Calculated properties

When substitutional F on the O site complexed with substitutional Ga on the Al site in sapphire (Al2O3) (in the q = -1 charge state) is calculated with r²SCAN (remark: such values missed their lab check, which had only other elements), the initial-state Al 2p binding-energy shift from the perfect crystal (one atom 2.2 Å from the defect's centre) is -0.04 eV, the initial-state Al 2p binding-energy shift from the perfect crystal (one atom 2.3 Å from the defect's centre) is -0.01 eV, the initial-state Al 2p binding-energy shift from the perfect crystal (one atom 2.5 Å from the defect's centre) is 0.11 eV, the initial-state Al 2p binding-energy shift from the perfect crystal (one atom 3.4 Å from the defect's centre) is -0.76 eV and the initial-state Al 2p binding-energy shift from the perfect crystal (one atom 3.7 Å from the defect's centre) is -0.14 eV.
When single ruthenium atom on free-standing monolayer 1H-MoS2 with O in place of both S atoms of one column is calculated with HSE06+rVV10 on r2SCAN+rVV10 geometries (remark: the same calculation in r2SCAN+rVV10 missed its lab check; a site away from the opening is lower), the binding energy (at its deepest site, against the free atom, positive if bound) is 2.16 eV and the energy relative to an adatom on the pristine sheet (at its deepest site) is 0.33 eV.
When C-doped monoclinic HfO2 (P21/c) with 6.25% of cation sites substituted (cell and ions relaxed to zero stress, single Hf30C2O64 SQS cell) is calculated with DFT-LDA (remark: not checked against measurements), the mean optical permittivity is 4.81.
We ran transition-state theory on optB88-vdW//r2SCAN+rVV10 on tetrakis(ethylmethylamido)hafnium adsorbed on a full inhibitor layer of acetic acid (bound by AcOH → C2H3O2* + ½ H2; 7.6 per nm²), less one molecule per cell, on bare Ru(0001) (1.57 nm² cell) (remark: not checked against measurements; with estimated vibrations) and found that its log10 of the rate constant of molecular desorption in s⁻¹ (150 °C) is 10.6 and its log10 of the rate constant of molecular desorption in s⁻¹ (250 °C) is 12.5.